Simulation summary

Crystal & Functional & Remark & k_hop per path along the easiest direction (T = 25 °C) [s⁻¹] & k_hop per path along the easiest direction (T = 100 °C) [s⁻¹] & k_hop per path along the easiest direction (T = 250 °C) [s⁻¹] & k_hop per path along the easiest direction (T = 400 °C) [s⁻¹] \\
\hline
lone W adatom on the Sb-alloyed Cu(111) surface, with Sb in 25% of top-layer sites & transition-state theory on r2SCAN+rVV10 & not checked against measurements; the adatom is metastable, as it's lower once it enters or rearranges the surface; functionals disagree on its spin; the added element's arrangement is assumed & 440000 & 1.1e+07 & 4.3e+08 & 3.3e+09 \\